Simulation summary

- LaNi9Si3 (space group C2/m): DFT-r2SCAN bare plasma frequency ωpl 2.55 eV, Fermi velocity vF (rms) 2.25 ×10⁵ m/s, ρ0 × λ 19.1 ×10⁻¹⁶ Ω m², minimum plasma energy ħω_p 2.25 eV, ħω_p (max) 2.70 eV, resistivity–mean free path product along the best axis 16.5 ×10⁻¹⁶ Ω m²
- Sn6As2Se3S (space group C2/m): r2SCAN+rVV10 bare plasma frequency ωpl 3.99 eV, Fermi velocity vF (rms) 6.23 ×10⁵ m/s, ρ0 × λ 21.1 ×10⁻¹⁶ Ω m², minimum plasma energy ħω_p 3.41 eV, ħω_p (max) 4.27 eV, resistivity–mean free path product along the best axis 19.0 ×10⁻¹⁶ Ω m²
- Y5AsTe4 (space group I4/mmm): r2SCAN+rVV10 bare plasma frequency ωpl 3.72 eV, Fermi velocity vF (rms) 6.08 ×10⁵ m/s, ρ0 × λ 22.3 ×10⁻¹⁶ Ω m², minimum plasma energy ħω_p 1.55 eV, ħω_p (max) 4.42 eV, resistivity–mean free path product along the best axis 16.1 ×10⁻¹⁶ Ω m²
- LaYPdAu (space group Amm2): DFT-r2SCAN bare plasma frequency ωpl 4.02 eV, Fermi velocity vF (rms) 4.95 ×10⁵ m/s, ρ0 × λ 15.8 ×10⁻¹⁶ Ω m², minimum plasma energy ħω_p 3.16 eV, ħω_p (max) 4.48 eV, resistivity–mean free path product along the best axis 13.6 ×10⁻¹⁶ Ω m²
- Ca2Pd2Hg (space group Immm): DFT-r2SCAN bare plasma frequency ωpl 5.17 eV, Fermi velocity vF (rms) 7.39 ×10⁵ m/s, ρ0 × λ 14.3 ×10⁻¹⁶ Ω m², minimum plasma energy ħω_p 4.51 eV, ħω_p (max) 6.16 eV, resistivity–mean free path product along the best axis 10.5 ×10⁻¹⁶ Ω m²
- Mg3AlSn2 (space group Cmmm): DFT-r2SCAN bare plasma frequency ωpl 8.26 eV, Fermi velocity vF (rms) 12.4 ×10⁵ m/s, ρ0 × λ 9.23 ×10⁻¹⁶ Ω m², minimum plasma energy ħω_p 7.45 eV, ħω_p (max) 8.82 eV, resistivity–mean free path product along the best axis 8.37 ×10⁻¹⁶ Ω m²
- Ru2Zn3Sn2 (space group Pnma): DFT-r2SCAN bare plasma frequency ωpl 3.69 eV, Fermi velocity vF (rms) 5.78 ×10⁵ m/s, ρ0 × λ 21.4 ×10⁻¹⁶ Ω m², minimum plasma energy ħω_p 1.67 eV, ħω_p (max) 5.62 eV, resistivity–mean free path product along the best axis 9.34 ×10⁻¹⁶ Ω m²
- Li4FeO(PO4)2 (space group C2/m): r2SCAN+U bare plasma frequency ωpl 0.31 eV, Fermi velocity vF (rms) 0.61 ×10⁵ m/s, ρ0 × λ 378 ×10⁻¹⁶ Ω m², minimum plasma energy ħω_p 0.09 eV, ħω_p (max) 0.51 eV, resistivity–mean free path product along the best axis 157 ×10⁻¹⁶ Ω m²
- PdIr5S8 (space group F-43m): DFT-r2SCAN bare plasma frequency ωpl 2.66 eV, Fermi velocity vF (rms) 3.26 ×10⁵ m/s, ρ0 × λ 24.3 ×10⁻¹⁶ Ω m²
- Sr5Ga4 (space group C2/m): DFT-r2SCAN bare plasma frequency ωpl 2.02 eV, Fermi velocity vF (rms) 2.99 ×10⁵ m/s, ρ0 × λ 38.9 ×10⁻¹⁶ Ω m², minimum plasma energy ħω_p 1.56 eV, ħω_p (max) 2.63 eV, resistivity–mean free path product along the best axis 23.0 ×10⁻¹⁶ Ω m²
- ScHf2 (space group C2/c): DFT-r2SCAN bare plasma frequency ωpl 3.00 eV, Fermi velocity vF (rms) 3.12 ×10⁵ m/s, ρ0 × λ 18.4 ×10⁻¹⁶ Ω m², minimum plasma energy ħω_p 2.86 eV, ħω_p (max) 3.12 eV, resistivity–mean free path product along the best axis 17.4 ×10⁻¹⁶ Ω m²
- ScNi12B6 (space group R-3m): DFT-r2SCAN bare plasma frequency ωpl 3.23 eV, Fermi velocity vF (rms) 2.86 ×10⁵ m/s, ρ0 × λ 14.2 ×10⁻¹⁶ Ω m², minimum plasma energy ħω_p 3.14 eV, ħω_p (max) 3.39 eV, resistivity–mean free path product along the best axis 12.6 ×10⁻¹⁶ Ω m²